Calculated properties

Ti5Si in R32, #155 (at 7.5 GPa) was studied in WC, where its electronic DOS in a window of about ±0.2 eV centered on the Fermi energy equals 0.916 states/eV per atom.